Calculations on Ga5AlP3N3 (Cm) with PBE yield an energy of mixing from Ga5AlN6 and Ga5AlP6 in the Cm structure of 172.6 meV/atom.